Calculated properties

Calculations on an H atom (of a hydroxyl; nearest O at 0.971 and 2.09 Å; its O has Zn at 2.05 Å (which has 5 O), In at 2.15 Å (6 O)) at interstitial H (charge -1; as a hydroxyl; nearest metals Zn at 2.7 Å, In at 2.7 Å, Ga at 3.0 Å, Ga at 3.1 Å and In at 3.2 Å) in low-density a-InGaZnO4 model with ρ = 5.24 g·cm⁻³ with r2SCAN meta-GGA (remark: such values missed their lab check, which had only other elements; a learned potential made the glass; metals trap two of the electrons, and in HSE06 such forms are almost never as stable as charge +1; includes a lasting rearrangement of the glass) yield a nuclear quadrupole coupling constant C_Q of ²H of 0.280 MHz and a quadrupole asymmetry parameter η of 0.04.